Calculated properties

1. low-density amorphous InGaZnO4 (5.53 g/cm³), H atom (neighbours Ga at 1.63 Å (which has 3 O), Zn at 1.76 Å (4 O); nearest O at 2.48 and 2.71 Å) at an O vacancy holding one H (charge +1; as H on metal; the missing O was bonded to 1 Ga and 2 Zn; nearest metals Zn at 2.1 Å, Ga at 2.2 Å, Zn at 2.5 Å, Zn at 3.3 Å and Ga at 3.8 Å): LAK on r2SCAN geometries (remark: such values missed their lab check, which had only other elements; a learned potential made the glass; includes a lasting rearrangement of the glass) ²H QCC (C_Q) 0.080 MHz, electric-field-gradient (EFG) asymmetry η 0.26
2. clean (001) surface of C54-type TiSi2, reaction C2H3O2* → C2H3O* + O* at a full inhibitor layer of acetic acid (bound by AcOH → C2H3O2* + H*; 3.2 per nm²), supercell area of 1.57 nm²: rev-vdW-DF2//r2SCAN+rVV10 (remark: r2SCAN+rVV10 missed its lab check on layers' densities and losses; the products may lie far above their lowest places; the slab has a lower form) ΔE_r (products adsorbed on the surface) 0.11 eV
3. bare TiN(100) surface, reaction Mo(NtBu)2(NMe2)2 → Mo(NtBu)2(NMe2)* + NMe2* (Mo(NtBu)2(NMe2)2 = bis(tert-butylimido)bis(dimethylamido)molybdenum) at a full inhibitor layer of pyridine (bound by pyridine → C5H4N* + ½ H2; 4.5 per nm²), supercell area of 1.78 nm²: r2SCAN+rVV10 (remark: not checked against measurements; a structure isn't fully relaxed; from a constrained structure, not a true saddle) ΔE‡ relative to the separated reactants 3.32 eV, E_TS − E_IS, with the adsorbed state as initial state (IS) 4.03 eV, increase in TS energy caused by the inhibitor, relative to the uninhibited surface, each at its best site 6.34 eV
4. Zr2Al2O7 glass, reaction Zr-O + HF → Zr-F + H-O of one molecule with one Zr-O bond, at a representative 2.28 Å Zr–O bond, with the attacked Zr coordinated by 8 O, and the leaving O by 2 Al and 2 Zr at 99°, 102° and 135° to that bond: r2SCAN+rVV10 (remark: this method missed its lab check on reaction energies; a learned potential made the glass; other bonds change too; the search is unsure in glasses with a metal; the molecule falls apart with no barrier; the attacked bond doesn't fully break) change in Gibbs free energy on reaction at 1 bar per gaseous species and 25 °C 0.94 eV, change in Gibbs free energy on reaction at 1 bar per gaseous species and 400 °C 1.56 eV, change in Gibbs free energy on reaction at 1 bar per gaseous species and 900 °C 2.35 eV
5. gaseous H2NO, name: aminoxyl radical: B2GP-PLYP-D3(BJ)//ωB97X-D3(BJ) (remark: not checked against measurements) IE_v 9.54 eV, adiabatic ionization energy 9.19 eV, AEA 0.10 eV, vertical photodetachment energy of the anion 0.71 eV
6. interstitial H atom near the interface of Al0.25Ga0.75N strained in-plane to GaN(0001), 5.2 Å into the Al0.25Ga0.75N from interface 2, the N face, (000-1), of GaN against Al0.25Ga0.75N, bonded to 1 Ga + 1 N at charge +1, bonded to 3 Ga at charge -1: HSE06 (remark: one site in one model; this method missed its lab check) U_eff = E(q+1) + E(q−1) − 2E(q) at q = 0 -1.74 eV
7. second transition state in the aqueous cleavage of the Si-O bond of Si(OSiH3)2F-OSiH3 (a cluster model of SiO2) by OH⁻ with N(CH3)4⁺, 3 further explicit waters, etchant at 1 mol/L, its parts already together, associative path; at this point: Si-O breaks: B3LYP-D4/C-PCM Si–O(leaving group) distance 2.405 Å, imaginary frequency magnitude 158 cm⁻¹
8. elementary step SiHBr3* → SiHBr2* + Br* on the Si-terminated (210) surface of TiSi (cell with b < c < a): harmonic transition-state theory on r2SCAN+rVV10//rev-vdW-DF2 (remark: the same calculation in rev-vdW-DF2 missed its lab check on barriers; it probably has a faster way to split) log10(k_1/s⁻¹), forward step, T = 200 °C 10.2, log10(k_1/s⁻¹), forward step, T = 300 °C 10.6, log10(k_1/s⁻¹), forward step, T = 400 °C 10.9, log10 of the backward rate constant in site⁻¹ s⁻¹ at 300 °C and unit coverages 4.5, log10 of the reaction probability per incident gas molecule at 300 °C 0.0
9. organosilicate glass (SiCOH) with CH3/Si = 1 (Si22C22O33H66 model), reaction Si-O + H2O → Si-OH + H-O of one molecule with one Si-O bond, for one representative 1.63 Å Si–O bond, attacked Si coordinated by 3 O and 1 C, leaving O by 2 Si, Si–O–Si angle 148°: r2SCAN on r2SCAN+rVV10 geometries (remark: not checked against measurements; the glass is a bond-switching model) initial-state energy (molecule next to the bond) referenced to the free gas and the bare glass -0.13 eV
10. charge-compensated Cd-doped tetragonal HfO2 (P42/nmc) with Cd on 9.38% of cation sites and vacancies on 4.69% of O sites, no applied stress, one SQS realization with cell contents Hf29Cd3O61: LDA (remark: the same calculation in r2SCAN+rVV10 missed its lab check; the tetragonal cell is distorted, and is tetragonal only on average; linear only in small fields) mean static relative permittivity at constant strain 27.9, smallest principal static relative permittivity, strain-clamped 23.7, intermediate principal static dielectric constant (strain-clamped) 27.9, highest principal component of the static clamped-strain permittivity 32.0
11. Si(111), with one H on each top Si atom, then modified (added HCl: 0.9 per nm²), recoil ejection of SiCl from the surface, kick along the outward normal to the group SiCl as a whole, which has 3 Si-Si bonds to the surface and whose Si lies 2.24 Å below the highest atom, 1.15 nm² cell at 0 K: RPBE on r2SCAN geometries (remark: the same calculation in r2SCAN missed its lab check on differences between elements' cohesive energies) unrelaxed binding energy of SiCl (cost of removal as a neutral unit, all atoms fixed) 5.34 eV
12. PtAl (P213), free-standing 1.2 nm diameter [100] nanowire, 38 atoms per unit cell, composition Al19Pt19, T = 300 K, transport along the wire axis: r²SCAN (remark: not checked against measurements) ballistic conductance G with a rigid -0.2 eV shift of the Fermi level 3.13 G₀, ballistic conductance G with a rigid -0.1 eV shift of the Fermi level 2.68 G₀, ballistic conductance G with a rigid +0.1 eV shift of the Fermi level 3.69 G₀, ballistic conductance G with a rigid +0.2 eV shift of the Fermi level 4.08 G₀
13. H2* dissociation to 2 H* on C6H6/Mo(110) at a coverage of 2.3 C6H6/nm², A = 1.75 nm²: harmonic transition-state theory on RPBE//rev-vdW-DF2 log10 of the backward rate constant in site⁻¹ s⁻¹ at 300 °C and unit coverages 5.7, log10 of the reactive uptake coefficient at 300 °C, excluding site blocking by the layer -0.5
14. the gas-phase dissociation SnEtCl2⁻ → SnCl2 + C2H5⁻: ωB97M-V//ωB97X-D3(BJ) (remark: not checked against measurements) 0 K dissociation energy 4.18 eV
15. ordered Hf0.5Zr0.5O2 (Pc), diffusion of interstitial indium, an ordered alloy, path: the lowest for long-range travel along one line, charge +3: PBEsol (remark: depends on the cell's size; not checked against measurements) migration barrier 2.10 eV
16. amorphous In-Ga-Zn oxide (In:Ga:Zn = 3:1:2), O atom (bonded to 3 In and 1 Zn; 2.55 Å from the defect) at interstitial H (charge -1; as a hydroxyl; nearest metals Zn at 2.4 Å, Zn at 2.4 Å, Zn at 2.5 Å, In at 2.8 Å and In at 2.9 Å): r²SCAN (remark: not checked against measurements; a learned potential made the glass; metals trap two of the electrons, and in HSE06 such forms are almost never as stable as charge +1; without the cell's charged background, about 0.2 eV higher per unit of positive charge; with the core hole its sign may differ) initial-state ΔBE(O 1s) vs. the O mean in the defect-free film -0.57 eV, O 1s BE shift (initial state only, same atom, defective minus pristine) -0.49 eV
17. B-niobium(V) oxide, As_Nb, Δμ_i = 0 for all elements, relative to the elemental phases: rev-vdW-DF2 with HSE06 band edges (remark: not checked against measurements) defect formation energy with E_F halfway between the VBM and CBM 6.34 eV, q minimizing the formation energy E_f(q) at E_F = E_g/2 above the VBM 0.00 e
18. the gas-phase reaction YCl3(NH3) → YCl3 + NH3: ωB97M(2)//PBE0-D3(BJ) (remark: not checked against measurements) bond strength as the dissociation enthalpy at T = 298 K 144.5 kJ mol⁻¹
19. CoSi2 (Fm-3m), slip by 1/2[1-10] on (111), between atomic planes 1.57 Å apart, under 2% tensile biaxial strain in the plane: r²SCAN (remark: not checked against measurements) γ_usf, relaxed parallel as well as perpendicular to the slip plane 1468 mJ/m², u_max/u_slip on the γ-line, relaxed both normal to the plane and sideways 0.5
20. single Ni atom on free-standing graphene with a divacancy whose rim is decorated with one H on each of its 4 atoms, where the adatom comes to rest: r2SCAN+rVV10 atoms-in-molecules (AIM) charge on Ni 0.49 e, Hirshfeld atomic spin moment, Ni 0.00 μ_B, total magnetization 0 μ_B, distance of closest approach between Ni and C atoms 1.97 Å
21. gas-phase reaction TaF5(NH3) → TaF5 + NH3: a collision-limit estimate on CCSD(T)//PBE0-D3(BJ) (remark: not checked against measurements) log10 of the upper limit to the high-pressure-limit rate constant (s⁻¹) at 200 °C 2.9, log10 of the upper limit to the high-pressure-limit rate constant (s⁻¹) at 300 °C 5.4, log10 of the upper limit to the high-pressure-limit rate constant (s⁻¹) at 400 °C 7.1
22. cubic diamond (carbon), V_C, total magnetic moment 1 μB for q = +1 and 0 μB for q = 0: HSE06 (remark: the spin is unsure; may be a broken-symmetry spin state; such values missed their lab check) Franck–Condon energy E_FC in final charge state +1, from the ground-state geometry of initial charge state 0 0.11 eV, Huang–Rhys factor in charge state +1, starting from the geometry of charge state 0 1.1, effective vibrational energy ħΩ of the charge +1 state along the +1/0 configuration coordinate 97 meV, Franck–Condon energy E_FC in final charge state 0, from the ground-state geometry of initial charge state +1 0.11 eV, Huang–Rhys factor in charge state 0, starting from the geometry of charge state +1 1.1, effective vibrational energy ħΩ of the charge 0 state along the +1/0 configuration coordinate 97 meV
23. β-ZrF4(-111) surface, reaction ZrBr* + F* + HBr(g) → ZrBr2* + HF(g) at a top Zr atom (originally bonded to 6 F), cell area 1.80 nm²: r2SCAN+rVV10 (remark: not checked against measurements; a state may be metastable) energy of reaction for ligand uptake 0.56 eV
24. transition state of the gas-phase oxygen transfer MoO2Cl2 + CO → MoOCl2 + CO2, along the triplet reaction path: ωB97X-D3(BJ) breaking Mo–O bond length 1.94 Å, Mayer bond order of the breaking Mo–O bond 0.82, length of the forming C–O bond 1.89 Å, Mayer bond order between the bond-forming C and O atoms 0.30
25. the gas-phase dissociative electron attachment e⁻ + BiO → Bi⁻ + O: B2GP-PLYP-D3(BJ)//ωB97X-D3(BJ) (remark: not checked against measurements) thermochemical threshold at 0 K 2.73 eV
26. Yb:Hf0.5Zr0.5O2 in the antipolar Pbca phase, 6.25 cation% Yb, with compensating V_O on 1.56% of O sites, no applied stress, one SQS realization with cell contents Hf15Zr15Yb2O63: HSE06 on r2SCAN+rVV10 geometries (remark: not checked against measurements; 4f levels left out) highest occupied level relative to that of the polar Pca2_1 phase, aligned at the anions -0.10 eV, conduction band edge relative to that of the polar Pca21 phase, with levels aligned at the anions 0.02 eV
27. a-HfO2 with an OH site density of 6.7 sites/nm², reaction C4H9S* + H* → BuSH at a full inhibitor layer of butanethiol (bound by BuSH + OH* → C4H9S* + H2O; 3.3 per nm²), supercell area of 1.19 nm²: transition-state theory on r2SCAN+rVV10 (remark: this method missed its lab check on layers' densities and losses; one patch of a glass that a learned potential made) E_a(forward, 250 °C) in the Arrhenius rate law 0.86 eV, base-10 logarithm of the forward frequency factor in s⁻¹ at 250 °C 12.7, log10 of the forward rate constant in s⁻¹ at 250 °C 4.4, base-10 logarithm of the reverse rate coefficient in s⁻¹ at 250 °C 12.6, E_a for desorption of the gaseous product (Arrhenius, 250 °C) 1.31 eV, log10 of the attempt frequency for desorption of the volatile product in s⁻¹ at 250 °C 17.7
28. bare NiAl(110), surface Ni atom (bonded to 6 Al and 4 Ni, and to Si of the adsorbate; 0.2 Å below the adsorbate-free surface's top heavy atom) beside reacted SiI4 (split into Si (on Al and Ni) and 4 × I (on Al and Ni)), coverage 1.08 per nm²: PBEsol ΔSCF on r2SCAN+rVV10 geometries (remark: its lab check passed, but had no case like this; other products may be lower) Ni 2p3/2 core-level binding energy (CLBE, Fermi-level reference, aligned to one measured peak) 853.03 eV, Ni 2p3/2 core-level shift with respect to the substrate line 0.16 eV
29. gaseous Ru(CO)2(NH3), name: amminedicarbonylruthenium: ωB97M-V//ωB97X-D3(BJ) (remark: not checked against measurements; unsure, as CCSD(T) disagrees) adiabatic ionization energy 6.38 eV
30. aluminum nitride, (Zr_Al–V_N) defect complex, most stable configuration of each charge state: HSE06 (remark: not checked against measurements) (+1/0) charge transition level above the VBM at -1.5% hydrostatic volume change 3.293 eV, (+1/0) charge transition level above the VBM at +1.5% hydrostatic volume change 3.269 eV, defect level E(+1/0) − E_v, (001) biaxial strain of -2% 3.518 eV, defect level E(+1/0) − E_v, (001) biaxial strain of +2% 3.048 eV, Fermi level above E_V at which the stable charge state changes between +1 and 0, for the lowest-energy defect orientation at -1% strain under uniaxial stress along [100] 3.338 eV, Fermi level above E_V at which the stable charge state changes between +1 and 0, for the lowest-energy defect orientation at +1% strain under uniaxial stress along [100] 3.211 eV
31. Ni(acac)2 adsorbed on α-cristobalite SiO2(101) with 4.9 single silanols per nm², undissociated, 0.61 molecules/nm²: r2SCAN+rVV10 (remark: this method missed its lab check) adsorption energy, defined as E(adsorbate/surface) − E(surface) − E(free adsorbate) -1.46 eV
32. F⁻ attack on a SiF3-OSi(OSiH3)3 cluster representing SiO2 with Si–O bond rupture in aqueous medium, 3 additional explicit water molecules, 1 M etchant, associative mechanism: r2SCAN-D4/SMD//B3LYP-D4 (remark: this method missed its lab check; no saddle was found, so a constrained structure stands in for it) Gibbs free energy of the first transition state (Si-F bond formation) relative to the separated reactants at 25 °C 25.7 kJ mol⁻¹